{"formula": "migration of O along a Σ3 [1-10](111) symmetric tilt grain boundary in fcc-Rh", "xc": "PBEsol", "remark": "the same calculation in r2SCAN missed its lab check", "energy of O in the substitutional position above its ground-state configuration there [eV]": 0.21, "interstitial O energy relative to the most stable O site there [eV]": 0.00}
{"formula": "O diffusion along the coincidence interface of Rh(111) with O-terminated α-quartz SiO2(0001)", "case": "matched at 13:4 surface cells, rotated by 13.9°, SiO2 strained by -1.5% and -1.5%", "xc": "r2SCAN", "remark": "this method missed its lab check; an idealized interface", "energy of O in the substitutional position above its ground-state configuration there [eV]": 0.16, "interstitial O energy relative to the most stable O site there [eV]": 0.00}
{"formula": "O diffusion along the (11-21)[1-100] symmetric tilt grain boundary in hcp Ru", "xc": "r2SCAN", "remark": "this method missed its lab check", "energy of O in the substitutional position above its ground-state configuration there [eV]": 0.07, "interstitial O energy relative to the most stable O site there [eV]": 0.00}
{"formula": "migration of O along a Σ3 [1-10](111) symmetric tilt grain boundary in fcc-Al", "xc": "RPBE", "remark": "the same calculation in r2SCAN missed its lab check", "energy of O in the substitutional position above its ground-state configuration there [eV]": 0.53, "interstitial O energy relative to the most stable O site there [eV]": 0.00}
{"formula": "O diffusion along the coincidence interface of Rh(111) with two sheets of graphene", "case": "matched at 13:16 surface cells, rotated by 13.9°, graphene strained by -1.6% and -1.6%", "xc": "rev-vdW-DF2", "remark": "the same calculation in r2SCAN missed its lab check; an idealized interface", "energy of O in the substitutional position above its ground-state configuration there [eV]": 1.51, "interstitial O energy relative to the most stable O site there [eV]": 0.00}
{"formula": "O diffusion along the coincidence interface of Cu(111) with bcc Ta(110)", "case": "matched at 14:10 surface cells, rotated by 10.2°, Ta strained by 3.1% and -2.7%", "xc": "r2SCAN", "remark": "this method missed its lab check; an idealized interface", "energy of O in the substitutional position above its ground-state configuration there [eV]": 0.90, "interstitial O energy relative to the most stable O site there [eV]": 0.00}
{"formula": "O diffusion along the Σ13 (431)[-111] symmetric tilt grain boundary in bcc Mo", "xc": "PBEsol", "remark": "the same calculation in r2SCAN missed its lab check", "energy of O in the substitutional position above its ground-state configuration there [eV]": 0.59, "interstitial O energy relative to the most stable O site there [eV]": 0.00}
{"formula": "O diffusion along the coherent interface of Rh(111) with Ru(0001)", "case": "matched at 1:1 surface cells, rotated by 0°, Ru strained by -0.6% and -0.6%", "xc": "r2SCAN", "remark": "this method missed its lab check; an idealized interface", "energy of O in the substitutional position above its ground-state configuration there [eV]": 0.03, "interstitial O energy relative to the most stable O site there [eV]": 0.00}
{"formula": "O diffusion in bulk fcc Cu", "xc": "RPBE", "remark": "the same calculation in r2SCAN missed its lab check", "energy of O in the substitutional position above its ground-state configuration there [eV]": 0.21, "interstitial O energy relative to the most stable O site there [eV]": 0.00}
{"formula": "O diffusion along the coincidence interface of Mo(110) with Ta-terminated WC-type TaN(0001)", "case": "matched at 15:14 surface cells, rotated by 0.4°, TaN strained by 1.4% and -0.7%", "xc": "r2SCAN", "remark": "this method missed its lab check; an idealized interface", "energy of O in the substitutional position above its ground-state configuration there [eV]": 1.68, "interstitial O energy relative to the most stable O site there [eV]": 0.00}